{"compound": "cubic CaO4Zn3", "space_group": "P-43m", "method": "DFT-r2SCAN", "formation energy per atom [eV per atom]": -1.93}
{"compound": "trigonal Al2C2NbZr3", "space_group": "P3m1", "method": "revTPSS", "remark": "doubtful: it includes the strain energy of another functional's geometry", "formation energy per atom [eV per atom]": -0.71}
{"compound": "tetragonal ordered HgS0.5Se0.5", "space_group": "I-42d", "method": "PET-OMat-S (machine-learned potential)", "formation energy per atom [eV per atom]": -0.16}
{"compound": "ZrV3C2N2", "space_group": "Pmmm", "method": "TM", "remark": "doubtful: it includes the strain energy of another functional's geometry", "formation energy per atom [eV per atom]": -0.90}
{"compound": "tetragonal CaNi2P2", "space_group": "I4/mmm", "method": "DFT-PBEsol", "formation energy per atom [eV per atom]": -0.95}
{"compound": "tetragonal Mn2Sn2Y", "space_group": "I4/mmm", "method": "DFT-HSE06", "remark": "not the ground state", "formation energy per atom [eV per atom]": -0.36}
{"compound": "orthorhombic CuNb2Si2", "space_group": "Immm", "method": "DFT-PBEsol", "formation energy per atom [eV per atom]": -0.58}
{"compound": "Hf2VAu", "space_group": "P4/mmm", "method": "DFT-r2SCAN", "formation energy per atom [eV per atom]": -0.24}
{"compound": "monoclinic Pd5Sn", "space_group": "C2/m", "method": "DFT-HSE06", "formation energy per atom [eV per atom]": -0.51}
{"compound": "monoclinic Ba2PbSe4Sr", "space_group": "P2/m", "method": "PET-OMat-S (machine-learned potential)", "formation energy per atom [eV per atom]": -1.67}
{"compound": "TiNiCu", "space_group": "I4mm", "method": "RPA@r2SCAN", "formation energy per atom [eV per atom]": -0.30}
{"compound": "tetragonal MgPd6W", "space_group": "P4/mmm", "method": "LAK", "formation energy per atom [eV per atom]": -0.18}
{"compound": "hexagonal Ag2Ba", "space_group": "P6/mmm", "method": "DFT-r2SCAN", "formation energy per atom [eV per atom]": -0.29}
{"compound": "cubic BaCaFeO6Sr", "space_group": "F-43m", "method": "DFT-PBEsol", "formation energy per atom [eV per atom]": -2.23}
{"compound": "tetragonal CoNiZr4", "space_group": "I422", "method": "DFT-PBEsol", "formation energy per atom [eV per atom]": -0.32}
{"compound": "monoclinic Br2IInSn", "space_group": "C2/m", "method": "DFT-HSE06", "formation energy per atom [eV per atom]": -0.74}
{"compound": "rhombohedral BiO6ScSr2", "space_group": "R-3", "method": "MACE-MPA-0+D3(BJ) (machine-learned potential)", "formation energy per atom [eV per atom]": -2.69}
{"compound": "Cd6S4TeSe", "space_group": "Cm", "method": "r2SCAN-L", "formation energy per atom [eV per atom]": -0.72}
{"compound": "orthorhombic HfMg3Ni6Zr2", "space_group": "Immm", "method": "DFT-HSE06", "formation energy per atom [eV per atom]": -0.31}
{"compound": "CuCNSe", "space_group": "P63mc", "method": "DFT-PBEsol", "formation energy per atom [eV per atom]": 0.29}
{"compound": "orthorhombic CdO4Sn3", "space_group": "Amm2", "method": "DFT-HSE06", "remark": "doubtful: it includes the strain energy of another functional's geometry", "formation energy per atom [eV per atom]": -1.10}
{"compound": "HfTi2Ir9", "space_group": "P-3m1", "method": "DFT (LDA)", "formation energy per atom [eV per atom]": -0.74}
{"compound": "cubic Be4O3Se", "space_group": "P-43m", "method": "r2SCAN+D4", "formation energy per atom [eV per atom]": -2.05}
{"compound": "tetragonal CoV4Zn", "space_group": "P4/mmm", "method": "RPA@r2SCAN", "formation energy per atom [eV per atom]": -0.01}